Calculated properties

At the r2SCAN meta-GGA level, the (10-11) surface of Ag3CuIn3 [P63/mmc] (7.6 Å film) shows a density of states within about 0.2 eV of the Fermi level of 0.426 states/eV per atom. According to HSEsol, the (001) surface of Pd5AuAl6 [P2/m] (19.5 Å film) has a density of states within about 0.2 eV of the Fermi level of 0.263 states/eV per atom. According to DFT (PBEsol), InIrY2(1 1 0) [P4/mmm] (12.1 Å thick film) (remark: doubtful) has a density of states within about 0.2 eV of the Fermi level of 0.613 states/eV per atom. At the DFT (PBEsol) level, Mo3V4(0001) [R-3m] (6.2 Å thick film) shows a density of states within about 0.2 eV of the Fermi level of 1.489 states/eV per atom. According to HSE06 hybrid DFT, GaZnFe4(1 0 0) [C2/m] (7.0 Å thick film) (remark: doubtful: the cells may differ in a second way, such as a distortion that only some of them made, so their differences needn't come from the stated change) has a density of states within about 0.2 eV of the Fermi level of 0.372 states/eV per atom, a spin polarisation near the Fermi level of -23.81 % and a largest spin moment on one atom of 3.047 μB. According to HISS, Ga2Ti6C(1 1 1) [Fm-3m] (4.7 Å thick film) has a density of states within about 0.2 eV of the Fermi level of 0.119 states/eV per atom, a spin polarisation near the Fermi level of 61.43 % and a largest spin moment on one atom of 0.985 μB. At the MS1 level, Au9Mg2(0 0 1) [C2/m] (18.7 Å thick film) shows a density of states within about 0.2 eV of the Fermi level of 0.289 states/eV per atom. At the DFT-LDA level, Y6C2N(0 1 0) [C2/m] (7.1 Å thick film) shows a density of states within about 0.2 eV of the Fermi level of 1.033 states/eV per atom. At the WC level, a (100)-oriented slab of Ag3Au8 (≈13-Å-thick layer, film plane {510} in the underlying cubic frame) shows a density of states within about 0.2 eV of the Fermi level of 0.262 states/eV per atom. According to WC, Y3Se2S2(0 0 1) [C2/m] (6.8 Å thick film) has a density of states within about 0.2 eV of the Fermi level of 0.365 states/eV per atom. At the r2SCAN meta-GGA level, GaRuCrV(1 1 0) [F-43m] (4.2 Å thick film) (remark: doubtful) shows a density of states within about 0.2 eV of the Fermi level of 0.585 states/eV per atom, a spin polarisation near the Fermi level of -17.62 % and a largest spin moment on one atom of 3.293 μB. At the DFT-LDA level, a 2D sheet of vanadium(III) chloride (VCl3) [C2/m] (layer count 2) shows a density of states within about 0.2 eV of the Fermi level of 0.995 states/eV per atom, a spin polarisation near the Fermi level of 100 % and a largest spin moment on one atom of 1.795 μB. According to DFT (PBEsol), ZnMoZrHf(1 1 0) [P4mm] (7.1 Å thick film) (remark: doubtful) has a density of states within about 0.2 eV of the Fermi level of 1.005 states/eV per atom. According to DFT (PBEsol), MnNb4Ta3(1 1 0) [P4/mmm] (6.8 Å thick film) has a density of states within about 0.2 eV of the Fermi level of 1.150 states/eV per atom, a spin polarisation near the Fermi level of -4.65 % and a largest spin moment on one atom of 0.885 μB. According to optPBE-vdW, Pd2YbSi(0 1 0) [Pnma] (10.3 Å thick film) has a density of states within about 0.2 eV of the Fermi level of 0.506 states/eV per atom. At the r2SCAN-L level, the (101) surface of TaCo4Al5 [P4/mmm] (8.3 Å film) shows a density of states within about 0.2 eV of the Fermi level of 0.672 states/eV per atom. According to DFT (PBEsol), Cu7Ag2(11-20) [P-31m] (6.8 Å thick film) (remark: doubtful) has a density of states within about 0.2 eV of the Fermi level of 0.371 states/eV per atom. At the HSE12s level, GaCu2Ti3(1 1 0) [P4/mmm] (7.9 Å thick film) shows a density of states within about 0.2 eV of the Fermi level of 0.854 states/eV per atom. At the optB86b-vdW level, the (100) surface of SrAu2Zn2 [I4/mmm] (4.2 Å film) shows a density of states within about 0.2 eV of the Fermi level of 0.417 states/eV per atom. According to r2SCAN meta-GGA, Bi3Au3Ba(0001) [P6_3/m] (9.6 Å thick film) has a density of states within about 0.2 eV of the Fermi level of 0.359 states/eV per atom. At the rev-vdW-DF2 level, SnAlZn2Ba [I4mm] shows a density of states within about 0.2 eV of the Fermi level of 0.350 states/eV per atom. At the mBEEF level, AlPt2(1 0 0) [Pnma] (5.4 Å thick film) shows a density of states within about 0.2 eV of the Fermi level of 0.569 states/eV per atom. According to vdW-DF3-opt2, Sc3Pd2 [P4/mmm] has a density of states within about 0.2 eV of the Fermi level of 1.085 states/eV per atom. According to r2SCAN meta-GGA, MoTaN [R3m] has a density of states within about 0.2 eV of the Fermi level of 0.586 states/eV per atom and a mean Fermi velocity of 3.697 10⁵ m/s. At the r2SCAN+D3(BJ)-ATM+SOC level, AuPd2Zr2(0 0 1) [Cmcm] (4.9 Å thick film) shows a density of states within about 0.2 eV of the Fermi level of 0.702 states/eV per atom. At the HSE06 hybrid DFT level, Zn2ZrSc(1 1 0) [Fm-3m] (11.6 Å thick film) shows a density of states within about 0.2 eV of the Fermi level of 0.585 states/eV per atom. At the HISS level, Ga5Rh6Sc(0 1 0) [Cmmm] (19.2 Å thick film) shows a density of states within about 0.2 eV of the Fermi level of 0.222 states/eV per atom. At the r2SCAN meta-GGA level, Sn2AuSb(10-10) [R-3m] (6.1 Å thick film) shows a density of states within about 0.2 eV of the Fermi level of 0.355 states/eV per atom. At the SCAN+rVV10 level, Zr4NiZn3 [P4/mmm] shows a density of states within about 0.2 eV of the Fermi level of 0.803 states/eV per atom. According to HSE06 hybrid DFT, the (001) surface of Ta6WC7 [C2/m] (13.9 Å film) has a density of states within about 0.2 eV of the Fermi level of 0.241 states/eV per atom. At the r2SCAN+SOC level, Zn8Pd(1 0 0) [I4/mmm] (8.1 Å thick film) (remark: doubtful) shows a density of states within about 0.2 eV of the Fermi level of 0.358 states/eV per atom. According to PBEsol+SOC, AlNi2V [P4/mmm] has a density of states within about 0.2 eV of the Fermi level of 0.921 states/eV per atom.